Computed values

Within SevenNet-l3i5 (machine-learned potential), tetragonal Zn2Y6Ga3Si (I4mm) is found to have an elastic stiffness constant C44 of 27.45 GPa, a Poisson's ratio (Voigt–Reuss–Hill average) of 0.375, a longitudinal sound speed in the polycrystalline material of 4.015 km s⁻¹, a v_t (polycrystal) of 1.795 km s⁻¹ and a Debye temperature derived from elastic moduli of 213.0 K.
tetragonal Sc3Rh2Ag (P4/mmm) was studied in PBEsol, where its elastic stiffness constant C44 equals 51.15 GPa, its Drude plasma energy ħω_p averaged over directions equals 4.684 eV, its ab-plane unscreened plasma frequency equals 4.478 eV, its Drude plasma energy ħω_p along the c axis equals 5.071 eV, its mean ρ_0 × λ over crystal directions equals 12.32 10⁻¹⁶ Ω m² and its product of resistivity and electron mean free path in the ab plane equals 12.87 10⁻¹⁶ Ω m².
Within HISS, trigonal SrMn2Bi2 (P-3m1) (remark: not the ground state) is found to have an elastic stiffness constant C44 of 23.89 GPa, a largest atomic spin magnetic moment of 4.790 Bohr magnetons, a Poisson's ratio (Voigt–Reuss–Hill average) of 0.247, a longitudinal sound speed in the polycrystalline material of 3.327 km s⁻¹, a v_t (polycrystal) of 1.929 km s⁻¹ and a Debye temperature derived from elastic moduli of 201.8 K.
Within PET-MAD-S 1.6 (machine-learned potential), NaClF6 (R-3) is found to have an elastic stiffness constant C44 of 13.00 GPa, a Poisson's ratio (Voigt–Reuss–Hill average) of 0.390, a longitudinal sound speed in the polycrystalline material of 3.233 km s⁻¹, a v_t (polycrystal) of 1.374 km s⁻¹ and a Debye temperature derived from elastic moduli of 199.4 K.
Within PET-MAD-S 1.6+D3(BJ) (machine-learned potential), Ba4Se3Te (I4/mmm) is found to have an elastic stiffness constant C44 of 16.71 GPa, a Poisson's ratio (Voigt–Reuss–Hill average) of 0.244, a longitudinal sound speed in the polycrystalline material of 3.725 km s⁻¹, a v_t (polycrystal) of 2.167 km s⁻¹ and a Debye temperature derived from elastic moduli of 213.6 K.
tetragonal Sr2LaNi (P4mm) was studied in PET-OMat-S (machine-learned potential), where its elastic stiffness constant C44 equals 6.80 GPa, its Poisson's ratio (Voigt–Reuss–Hill average) equals 0.328, its longitudinal sound speed in the polycrystalline material equals 2.895 km s⁻¹, its v_t (polycrystal) equals 1.465 km s⁻¹ and its Debye temperature derived from elastic moduli equals 149.2 K.
Within PET-MAD-S 1.6 (machine-learned potential), tetragonal SrAu2CuSn (I-4m2) is found to have an elastic stiffness constant C44 of 21.72 GPa, a Poisson's ratio (Voigt–Reuss–Hill average) of 0.396, a longitudinal sound speed in the polycrystalline material of 2.968 km s⁻¹, a v_t (polycrystal) of 1.234 km s⁻¹ and a Debye temperature derived from elastic moduli of 147.4 K.
TiNb2CN2 (I4/mmm) was studied in MACE-MPA-0 (machine-learned potential), where its elastic stiffness constant C44 equals 45.34 GPa, its Poisson's ratio (Voigt–Reuss–Hill average) equals 0.349, its longitudinal sound speed in the polycrystalline material equals 7.622 km s⁻¹, its v_t (polycrystal) equals 3.672 km s⁻¹ and its Debye temperature derived from elastic moduli equals 558.4 K.